Calculated properties

Task: estimate the PBE0-D3(BJ) result for the gas-phase reaction CH2C(OH)CHCO → CH2CCCO + H2O.
Answer: TS imaginary mode frequency (absolute value) 1195 cm-1, stretched C-H bond length in the TS geometry (bond breaking) 1.564 Å, stretched C-O bond length in the TS geometry (bond breaking) 1.537 Å and transition-state O–H distance for the bond being formed 1.12 Å

Task: estimate the PBE0-D3(BJ) result for the gas-phase reaction Sn(NEt2)2 → SnH(NEt2) + EtN=CHMe.
Answer: transition-state imaginary wavenumber (magnitude) 708 cm-1, TS C-H bond distance (cleaving bond) 1.722 Å, TS Sn-N bond distance (cleaving bond) 2.293 Å and length of the incipient Sn-H bond at the first-order saddle point 1.897 Å

Q: What does PBE0-D3(BJ) give for the gas-phase reaction SiH2(NHtBu)2 + H2O → SiH(NHtBu)2(OH) + H2?
A: The transition-state imaginary wavenumber (magnitude) is 1074 cm-1, the TS O-H bond distance (cleaving bond) is 1.133 Å, the TS Si-H bond distance (cleaving bond) is 1.774 Å, the TS H-H distance (new bond) is 1.140 Å and the length of the incipient Si-O bond at the first-order saddle point is 1.880 Å.

Task: estimate the ωB97M-V result for the gas-phase reaction SnH2 → Sn + H2 (remark: spin-contaminated).
Answer: transition-state imaginary wavenumber (magnitude) 2090 cm-1, TS Sn-H bond distance (cleaving bond) 1.875 Å and TS H-H distance (new bond) 1.085 Å

Q: What does ωB97M-V give for the gas-phase reaction AlH2I → AlH + HI?
A: The transition-state imaginary wavenumber (magnitude) is 659 cm-1, the TS Al-H bond distance (cleaving bond) is 1.727 Å, the TS Al-I bond distance (cleaving bond) is 3.019 Å and the length of the incipient I-H bond at the first-order saddle point is 1.908 Å.

Q: What does PBE0-D3(BJ) give for the gas-phase reaction WO2(OiPr)2 → WO2(OH)(OiPr) + propene?
A: The transition-state imaginary wavenumber (magnitude) is 833 cm-1, the TS C-H bond distance (cleaving bond) is 1.188 Å, the TS O-C bond distance (cleaving bond) is 2.396 Å and the length of the incipient O-H bond at the first-order saddle point is 1.644 Å.

Q: What does PBE0-D3(BJ) give for the gas-phase reaction SiPh(OMe)3 → SiHPh(OMe)2 + HCHO?
A: The transition-state imaginary wavenumber (magnitude) is 416 cm-1, the TS C-H bond distance (cleaving bond) is 1.450 Å, the TS Si-O bond distance (cleaving bond) is 2.285 Å and the length of the incipient Si-H bond at the first-order saddle point is 1.598 Å.

Task: estimate the PBE0-D3(BJ) result for the gas-phase reaction HfCp2Cl2 + H2O → HfCpCl2(OH) + CpH.
Answer: transition-state imaginary wavenumber (magnitude) 1091 cm-1, TS O-H bond distance (cleaving bond) 1.301 Å, TS Hf-C bond distance (cleaving bond) 3.718 Å, length of the incipient C-H bond at the first-order saddle point 1.344 Å and length of the incipient Hf-O bond at the first-order saddle point 2.064 Å

Q: What does PBE0-D3(BJ) give for the gas-phase reaction Zr(iBu)(NMe2)3 → ZrH(NMe2)3 + Me2C=CH2?
A: The transition-state imaginary wavenumber (magnitude) is 331 cm-1, the TS C-H bond distance (cleaving bond) is 1.809 Å, the TS Zr-C bond distance (cleaving bond) is 2.548 Å and the length of the incipient Zr-H bond at the first-order saddle point is 1.909 Å.

Q: What does ωB97M-V give for the gas-phase reaction CrO2Et2 → CrO2HEt + C2H4?
A: The transition-state imaginary wavenumber (magnitude) is 82 cm-1, the TS C-H bond distance (cleaving bond) is 2.182 Å, the TS Cr-C bond distance (cleaving bond) is 2.688 Å and the length of the incipient Cr-H bond at the first-order saddle point is 1.553 Å.

Q: What does ωB97M-V give for the gas-phase reaction Mo(OEt)4 → MoH(OEt)3 + MeCHO?
A: The transition-state imaginary wavenumber (magnitude) is 111 cm-1, the TS C-H bond distance (cleaving bond) is 1.927 Å, the TS Mo-O bond distance (cleaving bond) is 2.262 Å and the length of the incipient Mo-H bond at the first-order saddle point is 1.725 Å.

Task: estimate the PBE0-D3(BJ) result for the gas-phase reaction BiH2(OtBu) → BiH2(OH) + Me2C=CH2.
Answer: transition-state imaginary wavenumber (magnitude) 1689 cm-1, TS C-H bond distance (cleaving bond) 1.407 Å, TS O-C bond distance (cleaving bond) 1.892 Å and length of the incipient O-H bond at the first-order saddle point 1.211 Å

Q: What does PBE0-D3(BJ) give for the gas-phase reaction NiCl2 + NH3 → NiCl(NH2) + HCl?
A: The transition-state imaginary wavenumber (magnitude) is 79 cm-1, the TS N-H bond distance (cleaving bond) is 1.850 Å, the TS Ni-Cl bond distance (cleaving bond) is 3.065 Å, the length of the incipient Cl-H bond at the first-order saddle point is 1.326 Å and the length of the incipient Ni-N bond at the first-order saddle point is 1.802 Å.

Task: estimate the PBE0-D3(BJ) result for the gas-phase reaction GeH3(NMe2) → GeH4 + MeN=CH2.
Answer: transition-state imaginary wavenumber (magnitude) 1032 cm-1, TS C-H bond distance (cleaving bond) 1.399 Å, TS Ge-N bond distance (cleaving bond) 2.250 Å and length of the incipient Ge-H bond at the first-order saddle point 1.756 Å

Task: estimate the PBE0-D3(BJ) result for the gas-phase reaction Cu(OMe) → CuH + HCHO.
Answer: transition-state imaginary wavenumber (magnitude) 858 cm-1, TS C-H bond distance (cleaving bond) 1.548 Å, TS Cu-O bond distance (cleaving bond) 1.955 Å and length of the incipient Cu-H bond at the first-order saddle point 1.586 Å

Task: estimate the ωB97M-V result for the gas-phase reaction Co(tmeda)Cl2 → Co(CH3N(CH2)CH2CH2N(CH3)CH3)Cl + HCl (tmeda: tetramethylethylenediamine) (remark: a bond opens before this saddle, over an unknown barrier).
Answer: TS imaginary mode frequency (absolute value) 132 cm-1, stretched C-H bond length in the TS geometry (bond breaking) 1.781 Å, stretched Co-Cl bond length in the TS geometry (bond breaking) 3.14 Å and transition-state Cl–H distance for the bond being formed 1.387 Å

Q: What does PBE0-D3(BJ) give for the gas-phase reaction Zr(NMe2)3(NEtMe) → Zr(NHMe)(NMe2)3 + C2H4?
A: The transition-state imaginary wavenumber (magnitude) is 997 cm-1, the TS C-H bond distance (cleaving bond) is 1.698 Å, the TS N-C bond distance (cleaving bond) is 1.537 Å and the length of the incipient N-H bond at the first-order saddle point is 1.153 Å.

Task: estimate the PBE0-D3(BJ) result for the gas-phase reaction GaMe2(NEtMe) → GaHMe2 + MeN=CHMe.
Answer: transition-state imaginary wavenumber (magnitude) 597 cm-1, TS C-H bond distance (cleaving bond) 1.700 Å, TS Ga-N bond distance (cleaving bond) 2.085 Å and length of the incipient Ga-H bond at the first-order saddle point 1.701 Å

Q: What does PBE0-D3(BJ) give for the gas-phase reaction SbH2(OtBu) → SbH + tBuOH?
A: The transition-state imaginary wavenumber (magnitude) is 1534 cm-1, the TS Sb-H bond distance (cleaving bond) is 1.824 Å, the TS Sb-O bond distance (cleaving bond) is 2.161 Å and the length of the incipient O-H bond at the first-order saddle point is 1.345 Å.

Q: What does PBE0-D3(BJ) give for the gas-phase reaction AlH3(NMe3) → AlH(NMe3) + H2?
A: The transition-state imaginary wavenumber (magnitude) is 1228 cm-1, the shortest Al-H distance in the transition state (breaking bond) is 1.608 Å, the longest Al-H distance in the transition state (breaking bond) is 1.810 Å and the TS H-H distance (new bond) is 1.208 Å.

Task: estimate the PBE0-D3(BJ) result for the gas-phase reaction V(NMe2)4 + NH3 → V(NH2)(NMe2)3 + HNMe2.
Answer: transition-state imaginary wavenumber (magnitude) 1151 cm-1, TS N-H bond distance (cleaving bond) 1.320 Å, TS V-N bond distance (cleaving bond) 2.091 Å, length of the incipient N-H bond at the first-order saddle point 1.237 Å and length of the incipient V-N bond at the first-order saddle point 2.188 Å

Task: estimate the PBE0-D3(BJ) result for the gas-phase reaction Y(OiPr)3 + H2O → Y(OH)(OiPr)2 + iPrOH.
Answer: transition-state imaginary wavenumber (magnitude) 833 cm-1, TS O-H bond distance (cleaving bond) 1.197 Å, TS Y-O bond distance (cleaving bond) 2.229 Å, length of the incipient O-H bond at the first-order saddle point 1.233 Å and length of the incipient Y-O bond at the first-order saddle point 2.276 Å

Task: estimate the ωB97M-V result for the gas-phase reaction ZnI2 + H2O → ZnI(OH) + HI.
Answer: transition-state imaginary wavenumber (magnitude) 371 cm-1, TS O-H bond distance (cleaving bond) 1.607 Å, TS Zn-I bond distance (cleaving bond) 2.955 Å, length of the incipient I-H bond at the first-order saddle point 1.690 Å and length of the incipient Zn-O bond at the first-order saddle point 1.825 Å

Task: estimate the PBE0-D3(BJ) result for the gas-phase reaction WBr5 + SiH4 → WHBr4 + SiH3Br (remark: spin-orbit coupling is treated only roughly).
Answer: transition-state imaginary wavenumber (magnitude) 167 cm-1, TS Si-H bond distance (cleaving bond) 1.737 Å, TS W-Br bond distance (cleaving bond) 2.655 Å, length of the incipient W-H bond at the first-order saddle point 1.771 Å and length of the incipient Br-Si bond at the first-order saddle point 2.525 Å

Task: estimate the PBE0-D3(BJ) result for the gas-phase reaction Si(CH3)3(N(C(CH3)(NCH(CH3)2))(CH(CH3)2)) → CH3CH(CH3)NC(CH3)NC(CH3)CH3 + SiH(CH3)3.
Answer: TS imaginary mode frequency (absolute value) 424 cm-1, stretched C-H bond length in the TS geometry (bond breaking) 1.469 Å, stretched Si-N bond length in the TS geometry (bond breaking) 3.419 Å and transition-state Si–H distance for the bond being formed 1.57 Å

Task: estimate the PBE0-D3(BJ) result for the gas-phase reaction InEt → InH + C2H4.
Answer: transition-state imaginary wavenumber (magnitude) 712 cm-1, TS C-H bond distance (cleaving bond) 1.809 Å, TS In-C bond distance (cleaving bond) 2.499 Å and length of the incipient In-H bond at the first-order saddle point 1.908 Å

Task: estimate the PBE0-D3(BJ) result for the gas-phase reaction Ir(MeCp)(cod) → IrH(cod) + cyclo[C(CH2)CHCHCHCH] (cod: 1,5-cyclooctadiene).
Answer: TS imaginary mode frequency (absolute value) 1685 cm-1, stretched C-H bond length in the TS geometry (bond breaking) 1.752 Å, stretched Ir-C bond length in the TS geometry (bond breaking) 2.192 Å and transition-state Ir–H distance for the bond being formed 1.746 Å

Task: estimate the PBE0-D3(BJ) result for the gas-phase reaction In(NHtBu)3 → In(NH2)(NHtBu)2 + Me2C=CH2.
Answer: transition-state imaginary wavenumber (magnitude) 1310 cm-1, TS C-H bond distance (cleaving bond) 1.648 Å, TS N-C bond distance (cleaving bond) 1.545 Å and length of the incipient N-H bond at the first-order saddle point 1.166 Å

Task: estimate the PBE0-D3(BJ) result for the gas-phase reaction IrCp(chd) + H2 → IrH(chd) + CpH (chd: 1,3-cyclohexadiene).
Answer: transition-state imaginary wavenumber (magnitude) 614 cm-1, interatomic distance of the breaking hydrogen-hydrogen bond in the transition structure 1.911 Å, TS Ir-C bond distance (cleaving bond) 2.438 Å, length of the incipient C-H bond at the first-order saddle point 1.712 Å and length of the incipient Ir-H bond at the first-order saddle point 1.586 Å

Q: What does PBE0-D3(BJ) give for the gas-phase reaction Mo(NtBu)2(StBu)2 + H2 → Mo(NtBu)2H(StBu) + tBuSH?
A: The transition-state imaginary wavenumber (magnitude) is 688 cm-1, the interatomic distance of the breaking hydrogen-hydrogen bond in the transition structure is 1.012 Å, the TS Mo-S bond distance (cleaving bond) is 2.662 Å, the length of the incipient S-H bond at the first-order saddle point is 1.655 Å and the length of the incipient Mo-H bond at the first-order saddle point is 1.842 Å.

Q: What does PBE0-D3(BJ) give for the gas-phase reaction GaMe2Cl + HF → GaMeFCl + CH4?
A: The transition-state imaginary wavenumber (magnitude) is 1051 cm-1, the TS F-H bond distance (cleaving bond) is 1.155 Å, the TS Ga-C bond distance (cleaving bond) is 2.129 Å, the length of the incipient C-H bond at the first-order saddle point is 1.427 Å and the length of the incipient Ga-F bond at the first-order saddle point is 2.010 Å.

Q: What does PBE0-D3(BJ) give for the gas-phase reaction AlH2(NHMe) → AlH3 + HN=CH2?
A: The transition-state imaginary wavenumber (magnitude) is 380 cm-1, the TS C-H bond distance (cleaving bond) is 1.992 Å, the TS Al-N bond distance (cleaving bond) is 2.021 Å and the length of the incipient Al-H bond at the first-order saddle point is 1.668 Å.